Simulation summary

Within PBEsol+D3(BJ), GaAlP2 (I-42d) is found to have an energy relative to the P-4m2 phase of -0.67 meV atom⁻¹.
chalcopyrite InGaP2 (I-42d) was studied in DFT (PBEsol), where its energy relative to the P-4m2 phase equals -15.91 meV atom⁻¹.